First-principles data

formula & case & method & remark & harmonic wavenumber (intensity-weighted mean) [cm-1] \\
\hline
(101) surface of α-cristobalite SiO$_{2}$ with 4.9 Q³ silanols/nm² & band of the antisymmetric Si-C stretch of CH3 bonded to Si (mixed with the motion of the slab's own bonds; rock of CH3 bonded to Si; 2 modes per cell) at the reacting site before the step O-SiMe3* + HfCl4 → O-HfCl3* + SiMe3Cl (earlier: SiMe3(NMe2) binds at O-H and loses NMe2 as HNMe2), 1.6 nm² cell & PBEsol & such values missed their lab check in r2SCAN+rVV10; less sure, as it couples to atoms that were held & 671 \\